| Compound | Theory | Result |
|---|---|---|
| film of RhTe(10-11) on CaF2(111) | r²SCAN+rVV10 | d_min (film–substrate) 2.31 Å; interface dipole 1.04 eV |
| film of AlP(110) on GaP(110) | r²SCAN+rVV10 | work of separation W_sep 2.22 J/m²; d_min (film–substrate) 2.35 Å; interface dipole -0.150 eV |
| Fm-3m Rb2PtCl6(111) on R3m Sb2TeSe2(0001) | r²SCAN+rVV10 with HSE06 band edges | VBO (Rb2PtCl6 − Sb2TeSe2) -2.14 eV; CBO (Rb2PtCl6 − Sb2TeSe2) 0.372 eV |
| P63/mcm Sc5Si3(10-10) on Ia-3 Sc2O3(110) | r²SCAN+rVV10 | d_min (film–substrate) 2.05 Å; interface dipole 1.28 eV |
| PtS2/HfNI heterobilayer | r²SCAN+rVV10 with HSE06 band edges | CBO (PtS2 − HfNI) -0.369 eV |
| NaO(10-10) on InNbO4(110) | r²SCAN+rVV10 with HSE06 band edges | VBO (NaO − InNbO4) 2.98 eV; CBO (NaO − InNbO4) 2.08 eV |
| AlP(110) on BaSnO3(100) | r²SCAN+rVV10 with HSE06 band edges | VBO (AlP − BaSnO3) 2.15 eV; CBO (AlP − BaSnO3) 1.83 eV |
| Mo0.75W0.25S2 on MoSi2N4 | r²SCAN+rVV10 with HSE06 band edges | CBO (Mo0.75W0.25S2 − MoSi2N4) -0.511 eV |